Computed values

Q: What does PET-OMat-S+D3(BJ) (machine-learned potential) give for half-Heusler NbRuSb (#216)?
A: The B_0 is 188 GPa.

Task: estimate the DFT-r2SCAN result for Cd3ZnS4 (P-43m) (on the lattice of Cd3ZnSe4).
Answer: G_VRH 21.56 GPa, VRH-averaged elastic modulus E 53.32 GPa, C11 52.79 GPa, C12 24.17 GPa and C44 28.39 GPa

Task: estimate the DFT-PBE result for rhombohedral TiVC2 (#166).
Answer: unit cell dimension a 2.996 Å, unit-cell parameter c 14.72 Å, mass density 5.349 g/cc, average nearest-neighbor distance 2.108 Å, shortest Ti–neighbor distance in the first coordination shell 2.147 Å and d_max from Ti to its first coordination shell 2.147 Å

Task: estimate the PBE+D3(BJ) result for In4Te2SeS (P3m1) (-1.5% biaxial strain in the (0001) plane).
Answer: unit cell dimension a 4.076 Å, unit-cell parameter c 16.94 Å, mass density 5.623 g/cc, average nearest-neighbor distance 2.708 Å, shortest Te–neighbor distance in the first coordination shell 2.796 Å and d_max from Te to its first coordination shell 2.800 Å

Task: estimate the DFT-PBE result for monoclinic TiGeSi (#15) (uniaxial strain ε = +2% along [001]).
Answer: theoretical VBM–CBM gap 0.0 eV

Q: What does PBEsol+D3 give for orthorhombic Al3PAs2 (#36) (remark: doubtful)?
A: The electron effective mass m* is 0.31 mₑ.

Task: estimate the DFT-r2SCAN result for rhombohedral AlCu (#166) (-0.5% (10-10) biaxial strain).
Answer: DOS near E_F (about ±0.2 eV) 0.298 states/eV per atom

Task: estimate the DFT-PBEsol result for tetragonal K2ZnF2Cl2 (#139).
Answer: mass density 2.663 g/cc, average nearest-neighbor distance 2.242 Å, unit cell dimension a 5.011 Å, unit-cell parameter c 12.54 Å and mean bond length between the Zn site and its 2 nearest neighbours 1.921 Å

Task: estimate the vdW-DF-cx result for orthorhombic ordered Sn0.5Ge0.5O2 (#31) (-1% (010) biaxial strain).
Answer: hole effective mass (harmonic mean over directions) 1.848 mₑ, E(ε) − E(0) 1.070 meV per atom and average in-plane stress (σ_xx + σ_yy)/2 (tensile > 0) -1.937 GPa

Q: What does DFT-PBEsol give for Ga2BP3 (Imm2) (at 10 GPa)?
A: The hole effective mass (harmonic mean over directions) is 0.252 mₑ.

Q: What does PBE0@PBE give for monoclinic Rb2SrPbBr6 (#14) (uniaxial strain ε = -3.6% along [100])?
A: The theoretical VBM–CBM gap is 4.0 eV.

Task: estimate the DFT (LDA) result for MgZn2S2Se (P3m1) (at 2 GPa).
Answer: theoretical VBM–CBM gap 1.8 eV